[DFT-PBE] fluorite-type cobalt disilicide (110) in No. 225, film 7.5 angstroms in thickness: WF = 4.96 eV [experimental value: CoSi2 (Fm-3m): work function = 4.4 eV]
[DFT-PBE] SrCdAlSi2 in P3m1, (11-20) surface, 4.3 Å film: WF = 4.09 eV
[DFT-PBE] Se4TaW, atomically thin sheet: WF = 5.29 eV
[BLYP] Hg2Na, thin (10-10)-oriented layer, about 14 Å thick, with indium in place of the outermost mercury: WF = 3.42 eV